Simulation summary

| Formula | Space group | System | Method | Remark | Result | observed |
|---|---|---|---|---|---|---|
| cubic Ag8 Ca3 | Im-3m, cubic | Au-for-Ag substitution (6-fold site), site fraction 1/32 | optB86b-vdW | doubtful: it includes the strain energy of another functional's geometry | ΔE_sub -0.58 eV | - |
| orthorhombic Al3 Au2 Hf1 Pt1 Zr2 | Amm2, orthorhombic | In-for-Au substitution, site fraction 1/8 | DFT-PBEsol | - | DOS near E_F (about ±0.4 eV) 0.405 states/eV per atom | - |
| rhombohedral Cr1 H6 Na3 | R-3, rhombohedral | Cd-for-Cr substitution, site fraction 1/7 | r2SCAN+rVV10 | - | ΔE_sub 3.57 eV | - |
| rhombohedral Co1 Ni2 Zn1 (10-10) surface | R-3m, rhombohedral | film 5.8 angstroms in thickness | r2SCAN+rVV10 | - | net magnetic moment μ 0.76 μ_B/atom | - |
| Sn2Se3 | Pnma | (010) surface, 6.0 Å film | DFT-HSE06 | doubtful: the cells may differ in a second way, such as a distortion that only some of them made, so their differences needn't come from the stated change | IP 6.21 eV | - |
| monoclinic Cd3 Se1 Te2 (010) surface | Cc, monoclinic | film 20.2 angstroms in thickness | DFT-r2SCAN | - | electron affinity (EA) 4.23 eV | - |
| Al1 Au6 Ba2 Mg1 | - | (11-20)-oriented film, ~10 Å thick, indexed on the ordered crystal's axes | DFT-HSE06 | - | DOS near E_F (about ±0.2 eV) 0.338 states/eV per atom | - |
| hexagonal Al3 Ni1 Sc3 Si2 (10-10) surface | P-62m, hexagonal | film 22.7 angstroms in thickness | HISS | - | workfunction 3.39 eV | - |
| trigonal Ba2 F14 Sr2 Zn3 | P3, trigonal | - | DFT-r2SCAN | doubtful | directionally averaged hole effective mass (harmonic mean) 8.802 m_e | - |
| zinc-blende ZnS | F-43m | - | r2SCAN+SOC | - | calculated largest energy gap near the Fermi level 2.700 eV; calculated occupied-unoccupied gap 2.700 eV | band gap = 3.54 eV (zincblende, 300 K, direct) |
| orthorhombic Ga4 Ni1 Ru1 Y2 | Amm2, orthorhombic | neutral Ru-on-Ni antisite, cell size N_atoms = 32 | DFT-HSE06 | - | DOS near E_F (about ±0.4 eV) 0.512 states/eV per atom | - |
| triclinic Pt2 S5 Se3 Te2 | P1, triclinic | - | DFT (LDA) | doubtful: it includes the strain energy of another functional's geometry | formation energy -0.20 eV atom⁻¹ | - |
| Sc2RuPd | P4/mmm | - | DFT-r2SCAN | - | volume per atom 17.1 Å³ per atom | - |
| MoTlOI4 | C2 | sheet, 3 layers | r2SCAN+rVV10 | not the ground state | mean nearest-neighbour distance 2.556 Å; height difference Δz between the highest and lowest atoms 17.59 Å; average spacing between adjacent layers 6.840 Å | - |
| Ta2O5 | Pmmn | - | DSH | - | calculated largest energy gap near the Fermi level 4.919 eV; calculated occupied-unoccupied gap 4.919 eV | Ta2O5 (phase not stated): band gap = 4.2 eV (300 K) |
| orthorhombic La2 Mg1 Pt3 Sn4 | C222, orthorhombic | Ga-for-Sn substitution (site 3 of 3), site fraction 1/12 | DFT-r2SCAN | - | DOS near E_F (about ±0.4 eV) 0.409 states/eV per atom | - |